First-principles data

compound & system & theory & remark & result & lab value \\
\hline
perovskite barium tin oxide & uniaxial strain ∥ [001]: -1% & GLLB-SC & - & electron effective mass 0.23 electron masses & BaSnO3 (cubic perovskite, Pm-3m): electron mass = 0.36 m_e (film, 7.6e+20 carriers per cm³, degenerate n-type, raised by nonparabolicity) \\
Mo2Te3S & two-dimensional structure, under an in-plane biaxial strain of +4.8% & DFT (LDA) & doubtful & ionization energy 4.95 eV & - \\